First-principles data

As1 Pt5 Y1 [P4/mmm, #123] by PET-OMat-S (machine-learned potential) (remark: without LO-TO splitting) → highest-frequency Γ mode without LO–TO splitting 221 cm^-1
K2UO4 [I4/mmm], +3% biaxial strain in the (100) plane by r²SCAN (remark: without LO-TO splitting) → highest-frequency Γ mode without LO–TO splitting 676 cm^-1
C52H62Si2 [P-1, #2], at 1.5 gigapascals by rVV10 (remark: doubtful: the cell isn't fully relaxed; without LO-TO splitting) → highest-frequency Γ mode without LO–TO splitting 3182 cm^-1
Sr2RuZnO6 [I4/m] by SevenNet-0 (machine-learned potential) (remark: without LO-TO splitting) → highest-frequency Γ mode without LO–TO splitting 684 cm^-1
C10H10Br2N2 [P-1, #2], at 3 gigapascals by rVV10 (remark: without LO-TO splitting) → highest-frequency Γ mode without LO–TO splitting 3177 cm^-1
As1 In5 P2 Sb2 [I-4m2, #119] by PET-OMAD-S+D3(BJ) (machine-learned potential) (remark: without LO-TO splitting) → highest-frequency Γ mode without LO–TO splitting 305 cm^-1
Ca2 Pt1 Sn1 [Cmc21, #36] by MACE-MPA-0 (machine-learned potential) (remark: without LO-TO splitting) → highest-frequency Γ mode without LO–TO splitting 201 cm^-1
Hf2 In2 Mn1 S6 [C2/m, #12] by MACE-MPA-0 (machine-learned potential) (remark: without LO-TO splitting) → highest-frequency Γ mode without LO–TO splitting 310 cm^-1
Hf4 Mo1 [R-3m, #166] by PET-OMat-S (machine-learned potential) (remark: without LO-TO splitting) → highest-frequency Γ mode without LO–TO splitting 198 cm^-1
Pd1 Sc5 Zn4 [P4/mmm, #123] by PET-OMAD-S (machine-learned potential) (remark: without LO-TO splitting) → highest-frequency Γ mode without LO–TO splitting 240 cm^-1
Cr3 Fe3 Ga2 [Pmmm, #47] by MACE-MPA-0 (machine-learned potential) (remark: without LO-TO splitting) → highest-frequency Γ mode without LO–TO splitting 265 cm^-1
Ga2B5As2Sb5 [R3m] by PET-OMat-S (machine-learned potential) (remark: without LO-TO splitting) → highest-frequency Γ mode without LO–TO splitting 614 cm^-1
Ba2 Na2 O2 S4 U1 [P-1, #2], +4.5% (001) biaxial strain, out-of-plane dimension fixed by PBEsol (remark: without LO-TO splitting) → highest-frequency Γ mode without LO–TO splitting 656 cm^-1
Cu1 P1 Te3 [Cmc21, #36] by PBEsol (remark: without LO-TO splitting) → highest-frequency Γ mode without LO–TO splitting 237 cm^-1
O2 Sc3 Sn1 [P63/mmc, #194] by PBEsol (remark: without LO-TO splitting) → highest-frequency Γ mode without LO–TO splitting 431 cm^-1
C1 N1 Na1 O1 [R3m, #160], at 8 gigapascals by PBEsol (remark: without LO-TO splitting) → highest-frequency Γ mode without LO–TO splitting 2350 cm^-1
ordered Cd0.5Zn0.5Te [R3m, #160], -3% biaxial strain parallel to (0001) by PBEsol (remark: without LO-TO splitting) → highest-frequency Γ mode without LO–TO splitting 183 cm^-1
C8O4Te2 [Pnnm], +1% biaxial strain in the (001) plane by r2SCAN+D3(BJ) (remark: without LO-TO splitting) → highest-frequency Γ mode without LO–TO splitting 1829 cm^-1
Ag2HgSiS2Se2 [Fmm2] by LDA (remark: without LO-TO splitting) → highest-frequency Γ mode without LO–TO splitting 469 cm^-1
SnIrSSe3 [Pm] by rVV10 (remark: without LO-TO splitting) → highest-frequency Γ mode without LO–TO splitting 275 cm^-1
Nb2 Sc1 Ta6 [P-3m1, #164] by PET-OMat-S (machine-learned potential) (remark: without LO-TO splitting) → highest-frequency Γ mode without LO–TO splitting 240 cm^-1
Fe2GaC [P63/mmc] by PBEsol (remark: not the ground state; without LO-TO splitting) → highest-frequency Γ mode without LO–TO splitting 659 cm^-1
Bi2 Ca1 O6 Zr1 [R3, #146] by SevenNet-0 (machine-learned potential) (remark: without LO-TO splitting) → highest-frequency Γ mode without LO–TO splitting 603 cm^-1
Ni4 Ti3 [I4/mmm, #139] by PET-OMat-S (machine-learned potential) (remark: without LO-TO splitting) → highest-frequency Γ mode without LO–TO splitting 268 cm^-1
C3H3N3S3 [P-1, #2], at 1 gigapascals by rVV10 (remark: without LO-TO splitting) → highest-frequency Γ mode without LO–TO splitting 3212 cm^-1
C9H6FeO8 [P-1, #2], at 1 gigapascals by r2SCAN+D3(BJ) (remark: without LO-TO splitting) → highest-frequency Γ mode without LO–TO splitting 3204 cm^-1
Al1 Cl4 Ga1 Hg2 [Cm, #8] by PET-OMat-S (machine-learned potential) (remark: without LO-TO splitting) → highest-frequency Γ mode without LO–TO splitting 471 cm^-1
Mg1 Pt1 Zr1 [P-62m, #189] by PBEsol (remark: without LO-TO splitting) → highest-frequency Γ mode without LO–TO splitting 342 cm^-1
C6H2F4 [P21/c, #14], at 6 gigapascals by HSE06+D3(BJ) (remark: without LO-TO splitting) → highest-frequency Γ mode without LO–TO splitting 3337 cm^-1
Co2 Ni1 Si2 [Pmma, #51] by PET-OMat-S (machine-learned potential) (remark: without LO-TO splitting) → highest-frequency Γ mode without LO–TO splitting 441 cm^-1
Ge4 Si1 Sn1 [P3m1, #156] by PET-OMAD-S (machine-learned potential) (remark: without LO-TO splitting) → highest-frequency Γ mode without LO–TO splitting 371 cm^-1
S5 Sn3 Te1 [P31m, #157] by rev-vdW-DF2 (remark: without LO-TO splitting) → highest-frequency Γ mode without LO–TO splitting 307 cm^-1